When cubic LiAl₂ [No. 225] (constrained to the AuAl₂ lattice) is calculated with MS2, the DOS near E_F (about ±0.2 eV) is 0.370 states/eV per atom and the ⟨v_F⟩ is 11.20 10⁵ m/s.
When AgGaSSe [P3m1] (on the lattice of InGaSSe) is calculated with PBE+D4, the DOS near E_F (about ±0.2 eV) is 0.713 states/eV per atom.
We ran r2SCAN meta-GGA on orthorhombic RuFe [No. 65] (external pressure of 16 GPa) and found that its DOS near E_F (about ±0.2 eV) is 0.806 states/eV per atom, its ⟨v_F⟩ is 4.669 10⁵ m/s, its electron spin polarization in an energy window around E_F is 18.42 % and its maximum spin magnetic moment on a single atom is 2.918 μB.
When rhombohedral CdMnO₂ [No. 166] (biaxially strained by +2.4% in the (0001) plane) is calculated with AM05 (remark: doubtful), the DOS near E_F (about ±0.2 eV) is 0.147 states/eV per atom and the electron spin polarization in an energy window around E_F is 85.19 %.
When trigonal HfTe₂ (hafnium ditelluride) [No. 164] is calculated with DFT-LDA, the DOS near E_F (about ±0.2 eV) is 0.305 states/eV per atom and the ⟨v_F⟩ is 5.529 10⁵ m/s.
We ran DFT-LDA on 3R-niobium disulfide [No. 160] and found that its DOS near E_F (about ±0.2 eV) is 0.858 states/eV per atom and its ⟨v_F⟩ is 2.548 10⁵ m/s.
We ran r2SCAN meta-GGA on trigonal NiIn₂ [No. 164] and found that its DOS near E_F (about ±0.2 eV) is 0.596 states/eV per atom and its ⟨v_F⟩ is 6.115 10⁵ m/s.
We ran PBE+D3(BJ) on InS [P63/mmc] (at 1.5 GPa) and found that its DOS near E_F (about ±0.2 eV) is 0.473 states/eV per atom, its ⟨v_F⟩ is 5.723 10⁵ m/s and its relative enthalpy ΔH vs. the C2/m polymorph is 252.0 meV/atom.
We ran DFT-LDA on rhombohedral ZrTi₂MoN₄ [No. 160] (biaxially strained by +2.4% in the (101̄0) plane) and found that its DOS near E_F (about ±0.2 eV) is 0.464 states/eV per atom.
When rhombohedral ordered InP₀.₅Sb₀.₅ [No. 166] (biaxially strained by +3% in the (0001) plane) is calculated with WC, the DOS near E_F (about ±0.2 eV) is 0.518 states/eV per atom and the ⟨v_F⟩ is 7.738 10⁵ m/s.
When orthorhombic InSbSeTe₂ [No. 44] is calculated with DFT (PBEsol), the DOS near E_F (about ±0.2 eV) is 0.468 states/eV per atom.
We ran r2SCAN meta-GGA on monoclinic ordered NiSi₀.₂₅Ge₀.₇₅ [No. 8] (uniaxial strain ε = -2.4% along [100]) and found that its DOS near E_F (about ±0.2 eV) is 0.355 states/eV per atom.
We ran r2SCAN meta-GGA on trigonal ordered ReS₁.₅Te₀.₅ [No. 156] and found that its DOS near E_F (about ±0.2 eV) is 0.570 states/eV per atom, its electron spin polarization in an energy window around E_F is 28.35 % and its maximum spin magnetic moment on a single atom is 0.637 μB.
We ran DFT (PBEsol) on Hf2TiCN2 [Imm2] (on the lattice of Hf2ZrCN2) and found that its DOS near E_F (about ±0.2 eV) is 0.338 states/eV per atom.
When monoclinic Co₅Ni [No. 10] (biaxially strained by +1.5% in the (001) plane) is calculated with DFT-LDA, the DOS near E_F (about ±0.2 eV) is 1.139 states/eV per atom, the electron spin polarization in an energy window around E_F is -70.77 % and the maximum spin magnetic moment on a single atom is 1.644 μB.
When hexagonal SiC (silicon carbide) [No. 187] is calculated with r2SCAN meta-GGA, the DOS near E_F (about ±0.2 eV) is 0.258 states/eV per atom, the ⟨v_F⟩ is 11.46 10⁵ m/s and the energy relative to the P3m1 phase is 1470 meV/atom.
We ran DFT-LDA on Fe4STe3 [Amm2] and found that its DOS near E_F (about ±0.2 eV) is 0.852 states/eV per atom, its electron spin polarization in an energy window around E_F is 5.55 % and its maximum spin magnetic moment on a single atom is 2.126 μB.
When orthorhombic ordered HgS₀.₅Se₀.₅ [No. 38] is calculated with WC, the DOS near E_F (about ±0.2 eV) is 0.379 states/eV per atom and the ⟨v_F⟩ is 6.278 10⁵ m/s.
We ran DFT-LDA on orthorhombic BaCu₃O₄ [No. 65] (biaxially strained by +2% in the (001) plane) and found that its DOS near E_F (about ±0.2 eV) is 0.394 states/eV per atom and its average in-plane stress (tensile positive) is 7.138 GPa.
When hexagonal InBN₂ [No. 187] is calculated with SCAN, the DOS near E_F (about ±0.2 eV) is 0.100 states/eV per atom.
When orthorhombic RuCo₂Si₆ [No. 71] is calculated with WC, the DOS near E_F (about ±0.2 eV) is 0.439 states/eV per atom.
When tetragonal NbIrAl₂ [No. 119] is calculated with LDA (VWN), the DOS near E_F (about ±0.2 eV) is 0.646 states/eV per atom and the ⟨v_F⟩ is 3.213 10⁵ m/s.
When fluorite-type platinum dialuminide [No. 225] is calculated with LDA (VWN), the DOS near E_F (about ±0.2 eV) is 0.394 states/eV per atom and the ⟨v_F⟩ is 9.928 10⁵ m/s.
When trigonal Cr₃NiSb₄ [No. 164] is calculated with r2SCAN meta-GGA, the DOS near E_F (about ±0.2 eV) is 0.335 states/eV per atom, the electron spin polarization in an energy window around E_F is 65.74 % and the maximum spin magnetic moment on a single atom is 3.534 μB.
When orthorhombic ZrTaGe₂ [No. 25] (external pressure of 10 GPa) is calculated with DFT (PBEsol), the DOS near E_F (about ±0.2 eV) is 0.450 states/eV per atom.
We ran optB86b-vdW on Ge2CoZnS4 [P4/mmm] and found that its DOS near E_F (about ±0.2 eV) is 0.490 states/eV per atom and its electron spin polarization in an energy window around E_F is -48.59 %.
When cubic Pb₂TiBiO₆ [No. 225] is calculated with DFT-LDA, the DOS near E_F (about ±0.2 eV) is 0.199 states/eV per atom.
We ran DFT (PBEsol) on hexagonal Ni₄MgSi [No. 187] and found that its DOS near E_F (about ±0.2 eV) is 0.596 states/eV per atom.
When trigonal InGa₃N₃As [No. 156] is calculated with DFT-LDA, the DOS near E_F (about ±0.2 eV) is 0.120 states/eV per atom.
We ran PBEsol+SOC on hexagonal ZrN (zirconium nitride) [No. 194] (uniaxial strain ε = +0.5% along [0001]) and found that its DOS near E_F (about ±0.2 eV) is 0.387 states/eV per atom and its ⟨v_F⟩ is 4.570 10⁵ m/s.
We ran DFT (PBE) on tetragonal CaMnFeP₂ [No. 119] (biaxially strained by +1% in the (001) plane) and found that its DOS near E_F (about ±0.2 eV) is 0.838 states/eV per atom, its total energy per atom referenced to zero strain is 2.361 meV/atom and its average in-plane stress (tensile positive) is 2.645 GPa.
When Nb2Se5 [I4/mmm] is calculated with DFT-LDA, the DOS near E_F (about ±0.2 eV) is 0.530 states/eV per atom.